Computed values

Task: estimate the transition-state theory on PBE0-D3(BJ) on r²SCAN+rVV10 geometries result for one H2 molecule in amorphous Ga2O3 (remark: not checked against measurements; a learned potential made the glass; for the intact gas, which may also react with the glass; uncertain by an order of magnitude or more; a real film may be far more permeable).
Answer: log10 of the permeability coefficient in mol/(m·s·Pa) at infinite dilution and 25 °C, median over 5 simulation cells -43.9, log10 of the permeability coefficient in mol/(m·s·Pa) at infinite dilution and 200 °C, median over 5 simulation cells -32.7 and log10 of the permeability coefficient in mol/(m·s·Pa) at infinite dilution and 400 °C, median over 5 simulation cells -27.0

Q: What does harmonic transition-state theory on rev-vdW-DF2 give for AlH<sub>3</sub>Cl* + TiCl<sub>3</sub>* → TiHCl<sub>3</sub>* + AlH<sub>2</sub>Cl* on Al<sub>3</sub>Ti(110) (Al termination) (remark: this method missed its lab check on barriers; the saddle is only one stage's, and another may be higher; DFT didn't follow the whole path)?
A: The log10(k<sub>f</sub>/s⁻¹) at 200 °C, per site at unit coverages is 6.9, the log10(k<sub>f</sub>/s⁻¹) at 300 °C, per site at unit coverages is 7.9, the log10(k<sub>f</sub>/s⁻¹) at 400 °C, per site at unit coverages is 8.6 and the log10 of the reverse rate coefficient in s⁻¹ per surface site at 300 °C, for unit coverages of the reacting species is 4.5.

Q: What does detailed balance with unit sticking on r²SCAN+rVV10//rev-vdW-DF2 give for AlI<sub>3</sub>* on Al/Ir-terminated IrAl(110) (remark: the same calculation in rev-vdW-DF2 missed its lab check on binding energies)?
A: The desorption rate constant at 200 °C, log10(k/s⁻¹) is -20.2, the desorption rate constant at 300 °C, log10(k/s⁻¹) is -13.7 and the desorption rate constant at 400 °C, log10(k/s⁻¹) is -9.2.

Task: estimate the DFT (r2SCAN) result for an O atom (bonded to 1 In, 1 Ga and 2 Zn; 2.54 Å from the defect) at interstitial H (charge -1; as H on metal; nearest metals Ga at 1.8 Å, In at 1.9 Å, Ga at 2.7 Å, Zn at 3.0 Å and In at 3.1 Å) in InGaZnO<sub>4</sub> in the amorphous state (remark: not checked against measurements; a learned potential made the glass; usually not the lowest form at this charge; without the cell's charged background, about 0.2 eV higher per unit of positive charge; with the core hole its sign may differ).
Answer: O 1s binding energy shift without final-state effects, relative to the O average in the defect-free film 0.12 eV and initial-state O 1s core-level binding energy shift relative to the same atom in the defect-free structure -0.38 eV